1. N₂ adsorbate on Si-terminated RhSi(011) with the MnP structure (lattice axes b < a < c): rev-vdW-DF2 (remark: this method missed its lab check) Ead (negative = bound) -0.11 eV, reaction energy of formation from gaseous NH₃ and gaseous H₂ 1.58 eV
2. one Ta atom on free-standing pristine monolayer 1T-SnS2: HSE06+rVV10 on r²SCAN+rVV10 geometries (remark: the same calculation in r2SCAN+rVV10 missed its lab check; may not be converged; a lower state that displaces an atom of the sheet isn't counted) binding energy at the most stable site, relative to the free atom (positive = bound) 8.75 eV
3. amorphous phase of In-Ga-Zn-O with 2:1:3 cation stoichiometry, In atom (bonded to 6 O; 3.57 Å from the defect) at an O vacancy (charge +2; the missing O was bonded to 2 In and 1 Zn; nearest metals Zn at 2.1 Å, In at 2.2 Å, In at 2.3 Å, In at 3.3 Å and Zn at 3.5 Å): r2SCAN meta-GGA (remark: not checked against measurements; a learned potential made the glass; without the cell's charged background, about 0.2 eV higher per unit of positive charge; with the core hole its sign may differ) initial-state In 1s core-level binding energy shift relative to the In average in the defect-free film 0.14 eV, initial-state indium 1s core-electron binding energy minus that of the same atom without the defect 0.04 eV
4. copper at the coincidence-lattice interface of iridium (111) with the tantalum-terminated (0001) face of WC-type TaN, substituting at the most open Ir lattice site, areal density one solute per 1.02 nm², 16:13 cell matching, rotation angle 13.9°, TaN in-plane strains of 2.7% and 2.7%: r2SCAN meta-GGA (remark: not checked against measurements; an idealized interface, with no sites tried inside the TaN) energy change on moving the solute from a substitutional site in bulk Ir to the segregation site -0.03 eV
5. the reaction TiNBr* → TiN* + Br* on N/Ti-terminated TiN(100): harmonic transition-state theory on optB88-vdW//rev-vdW-DF2 (remark: the same calculation in rev-vdW-DF2 missed its lab check on barriers) base-10 logarithm of the forward reaction rate constant in s⁻¹ at 200 °C 1.3, base-10 logarithm of the forward reaction rate constant in s⁻¹ at 300 °C 3.2, base-10 logarithm of the forward reaction rate constant in s⁻¹ at 400 °C 4.6, lg(k_rev/s⁻¹) at 300 °C, site-normalised, unit coverages 12.0
6. N₂H₄ on clean anatase TiO₂(101), non-dissociative adsorption, θ = 0.86 nm⁻²: r²SCAN+rVV10 Bader net charge on the adsorbed molecule or its fragments 0.14 e, adsorption-induced change in vacuum level, ΔE_vac -0.39 eV
7. W(110) (clean surface), bis(ethylcyclopentadienyl)ruthenium adsorbed on a full inhibitor layer of ethanol (bound by EtOH → C2H5O* + ½ H2; 6.7 per nm²), less one molecule per cell,, A = 1.48 nm² per cell: rev-vdW-DF2//r²SCAN+rVV10 (remark: not checked against measurements; the reference layer relaxed to a lower form) molecular adsorption energy (negative if bound) -0.50 eV
8. wurtzite AlN, hydrogen-titanium pair (Hᵢ–Ti_Al), charge 0, Cs symmetry, local vibrational mode: the 3rd highest of 3: r2SCAN meta-GGA mode kinetic energy fraction on the defect H 0.94, polar angle θ of the displacement relative to c (defect H) 16 degrees
9. zincblende CSi, scandium replacing carbon (Sc_C), 1E20 defects/cm3 of charge +3, Sc shifted off its lattice site (interstitial-like, adjacent vacancy), phonon scattering by carriers not included: PBEsol (partly with r²SCAN force constants) + T-matrix and Boltzmann transport (remark: the same calculation in r2SCAN missed its lab check on dopants that give free carriers; from a small supercell, whose images affect the defect strongly) average inverse relaxation time for phonon-defect scattering at 2 THz (mass term only) 0.11 ns⁻¹, average inverse relaxation time for phonon-defect scattering at 3 THz (mass term only) 0.68 ns⁻¹, average inverse relaxation time for phonon-defect scattering at 4 THz (mass term only) 2.8 ns⁻¹, average inverse relaxation time for phonon-defect scattering at 6 THz (mass term only) 32 ns⁻¹, average inverse relaxation time for phonon-defect scattering at 8 THz (mass term only) 77 ns⁻¹, average inverse relaxation time for phonon-defect scattering at 12 THz (mass term only) 34 ns⁻¹
10. O vacancy in amorphous SiO₂ stack with Pt(111) electrodes, 2-fold Si-coordinated site in a-SiO₂, 10.5 Å from the electrode's outermost plane at interface 2, 9.9×10¹³ cm⁻²: HSE06 hybrid DFT (remark: one site in one model; run without spin; not checked against measurements) E_f at the electrode's EF (O₂ molecule reference) 5.70 eV, O scavenging energy, site to electrode interstitial (negative if favorable) 6.37 eV, ΔE for O transfer from this site to the nearest interface (negative = exothermic) 4.57 eV
11. Cl on O's site in amorphous In-Ga-Zn oxide (In:Ga:Zn = 5:1:6), charge +1, as a chloride ion, with Cl bonded to Zn at 2.33 Å, Zn at 2.37 Å, Zn at 2.48 Å: r2SCAN meta-GGA (remark: a learned potential made the glass) highest harmonic LVM wavenumber of the defect in a rigid host 300 1/cm, Bader charge of that Cl -0.66 e
12. the gas-phase reaction Si(NHiPr)(OMe)3 → Si(NH2)(OMe)3 + propene: ωB97M-V//PBE0-D3(BJ) (remark: not checked against measurements) molar enthalpy of reaction, Δ_rH_m, at 298 K 68.5 kJ/mol, ΔG (298 K, 1 bar) 13 kJ/mol, ΔG (500 K, 1 bar) -27 kJ/mol, ΔG (700 K, 1 bar) -67 kJ/mol
13. Ru(0001) (clean surface), reaction [C8H10N]* + HfCp(NMe2)3 → NMe2* + [C8H10N]Hf(C5H5)(NMe2)2* (HfCp(NMe2)3 = (cyclopentadienyl)tris(dimethylamido)hafnium) at a full inhibitor layer of N,N-dimethylaniline (bound by PhNMe2 → C8H10N* + ½ H2; 1.9 per nm²), 10 Pa gas pressure, 1.57 nm² cell: transition-state theory on rev-vdW-DF2//r²SCAN+rVV10 (remark: not checked against measurements; from a constrained structure, not a true saddle; the final products' energy is unknown; with estimated vibrations) log10 of net reaction events per site per second at 150 °C, disregarding competing reactions -59.6, log10 of net reaction events per site per second at 250 °C, disregarding competing reactions -49.6, log10 of net reaction events per site per second at 350 °C, disregarding competing reactions -42.7
14. the gas-phase dissociative ionization e⁻ + Ta(O)Me → TaMe + O⁺ + 2 e⁻: ωB97M-V//ωB97X-D3(BJ) (remark: not checked against measurements; spin-contaminated) thermochemical threshold at 0 K 21.60 eV
15. Pmmn Cu3Al(100) with one adsorbed N atom per cell, 92 Å² surface cell, with the a axis shorter than b: r2SCAN meta-GGA (remark: not checked against measurements) fraction of reflected electrons with conserved in-plane wavevector 0.56, interband reflection probability of electrons 0.43
16. aqueous cleavage of the Si-H bond of Si(NH2)3-H (a cluster model of hydrogen-rich nitride or polysilazane) by OH⁻, associative pathway, 3 additional explicit waters, etchant concentration 1 mol/L: ωB97M-V/C-PCM//B3LYP-D4 (remark: this method missed its lab check) relative Gibbs energy of the pre-reactive complex (25 °C, separated reactants as zero) 36.2 kJ/mol, ΔG‡(TS1) vs. separated reactants (Si–O formation + H transfer, 25 °C) 66.2 kJ/mol, Gibbs free energy of the first intermediate (adduct) relative to the separated reactants at 25 °C 26.7 kJ/mol, ΔG‡(TS2) with respect to the separated reactants for Si–H bond scission at 25 °C 58.2 kJ/mol, G(INT2) − G(separated reactants) at 25 °C (bond broken, new group on the center) 20.8 kJ/mol, free energy of the third activated complex (H transfer) relative to the sum of the individual reactant free energies at 25 °C 21.5 kJ/mol